PBEsol on HSE06 geometries predicts that the V(B)–V(N) pair in c-BN (charge -1, spin 1/2, about Cs symmetry, nucleus: N with 4 B at 1.56 to 1.59 Å, 2.45 Å from the atom with the most spin, mean of 2 alike) has an isotropic hyperfine parameter A_iso of ¹⁴N of 5.58 MHz, a ¹⁴N dipolar HFCC A_dip (A∥ = A_iso + 2A_dip) of 2.05 MHz, a ¹⁴N nuclear quadrupole coupling constant of 0.08 MHz and a site spin magnetisation (Voronoi-cell integration) of 0.033 electrons.